Calculated properties

crystal	symmetry	method	remark	formation enthalpy [eV per atom]
K2ReI6	Fm-3m	SevenNet-l3i5 (machine-learned potential)	-	-0.76
In3GaAs2Sb2	R3m	LDA	-	-0.14
hexagonal Y3CdAlS7	P63, #173	PET-MAD-S 1.6 (machine-learned potential)	-	-1.90
Pt4Pd2GeSi2	Immm	PET-OMat-S (machine-learned potential)	-	-0.61
triclinic BaErMn4O7	P1, #1	PBE+U	-	-2.52
Zr2As3NS12	Pm	PET-MAD-S 1.6 (machine-learned potential)	-	-0.46
Hg4SSeTe2	Cm	GGA-PBE	-	-0.15
orthorhombic Ba2TiRuO6	Amm2, #38	r²SCAN	doubtful: it includes the strain energy of another functional's geometry	-2.75
cubic ZnCo2Ge	Fm-3m, #225	PET-OMat-S (machine-learned potential)	-	-0.14
monoclinic Sc3InAlN5	C2/m, #12	PET-OMat-S (machine-learned potential)	-	-1.31
orthorhombic In4AlN4As	Imm2, #44	PET-OMat-S (machine-learned potential)	-	-0.14
orthorhombic TaZrTi2Si8	Amm2, #38	r²SCAN	-	-0.50
cubic NaSrIn3P4	P-43m, #215	PET-OMAD-S+D3(BJ) (machine-learned potential)	-	-0.24
hexagonal AgPt	P-6m2, #187	GGA-PBE	-	-0.03
orthorhombic ordered In0.5Ga0.5P	Aem2, #39	PW91	doubtful: it includes the strain energy of another functional's geometry	-0.32
orthorhombic Al4PAs2Sb	Pmm2, #25	PET-OMat-S (machine-learned potential)	-	-0.41
hexagonal Cs3NbAl2B3	P-62m, #189	GGA-PBE	-	0.77
AuSbSe2	P3m1	GGA-PBEsol	-	0.08
layered perovskite La2Ag2Ti3O10	-	LDA	-	-2.99
Ga4Se3S	P3m1	PBE+D2	doubtful: it includes the strain energy of another functional's geometry	-0.60
tetragonal SrAgSBr	P4/nmm, #129	SevenNet-0 (machine-learned potential)	-	-1.26
ZrMoCN	P3m1	vdW-DF2	doubtful: it includes the strain energy of another functional's geometry	-0.64
TaRuCoAl	P4mm	LDA	-	-0.51
tetragonal Fe6PtPd	P4/mmm, #123	GGA-PBEsol	-	0.04